DFT results

MgGa₂GeO₆ (space group P2₁/c), carriers: electrons
functional: HSE06 with spin-orbit coupling where it matters, over all directions
average electron effective mass: 0.33 mₑ

In2AlN3 (space group Cmc21)
functional: HSE06 with spin-orbit coupling where it matters, over all directions
average electron effective mass: 0.18 mₑ

Be₂Sn₂AsP₃ (space group C2)
functional: HSE06 with spin-orbit coupling where it matters, over all directions
average electron effective mass: 0.35 mₑ

CuPt-ordered Ga₂AsP
functional: HSE06 with spin-orbit coupling where it matters, over all directions
average electron effective mass: 0.24 mₑ

In₃AlN₄ (space group Cm)
functional: HSE06 with spin-orbit coupling where it matters, over all directions
average electron effective mass: 0.15 mₑ

Zn₄Se₃S (space group R3m)
functional: HSE06 with spin-orbit coupling where it matters, over all directions
average electron effective mass: 0.16 mₑ

SrGa2As2O7 (space group R32)
functional: HSE06 with spin-orbit coupling where it matters, over all directions
average electron effective mass: 1.67 mₑ

Ge4Te3Se (space group P2/c)
functional: HSE06 with spin-orbit coupling where it matters, over all directions
average electron effective mass: 0.13 mₑ

chalcopyrite ZnGeAs2 (space group I-42d)
functional: HSE06 with spin-orbit coupling where it matters, over all directions
average electron effective mass: 0.06 mₑ

Zn₃BeSe₄ (space group P4̄3m)
functional: HSE06 with spin-orbit coupling where it matters, over all directions
average electron effective mass: 0.17 mₑ

Ge₅Te₄Se (space group I4/mmm)
functional: HSE06 with spin-orbit coupling where it matters, over all directions
average electron effective mass: 0.14 mₑ

Zn3Se2S (space group Cc)
functional: HSE06 with spin-orbit coupling where it matters, over all directions
average electron effective mass: 0.16 mₑ